Simulation summary

Holes in SnIn2MgO6 (space group #146) was studied in r2SCAN + spin-orbit coupling, where its thermopower at 600 K for a doping level of 1e+18 cm⁻³ equals 826 μV K⁻¹, its thermopower at 600 K for a doping level of 1e+19 cm⁻³ equals 628 μV K⁻¹, its thermopower at 600 K for a doping level of 1e+20 cm⁻³ equals 430 μV K⁻¹ and its thermopower at 600 K for a doping level of 1e+21 cm⁻³ equals 233 μV K⁻¹.